{"formula": "polar orthorhombic HfO2", "sg": "Pca21", "case": "hafnium vacancy neighboring an interstitial hydrogen atom, charge -1, C1 symmetry, atom: the defect's H, with 1 O as neighbours", "xc": "r2SCAN meta-GGA", "H···O distance to the nearest acceptor that the O–H bond points toward [angstrom]": 2.04, "oxygen–oxygen distance from the donor to the closest acceptor that its O–H bond points towards [angstrom]": 2.83, "angle at H between the donor O and the nearest acceptor (O) that the O-H group faces [degrees]": 136}
{"formula": "rhombohedral LaAlO3", "case": "strontium-on-lanthanum substitution neighboring an interstitial hydrogen atom, charge 0, C1 symmetry, atom: the defect's H, with 1 O, 1 Sr and 1 La as neighbours", "xc": "r2SCAN meta-GGA", "H···O distance to the nearest acceptor that the O–H bond points toward [angstrom]": 1.72, "oxygen–oxygen distance from the donor to the closest acceptor that its O–H bond points towards [angstrom]": 2.58, "angle at H between the donor O and the nearest acceptor (O) that the O-H group faces [degrees]": 143}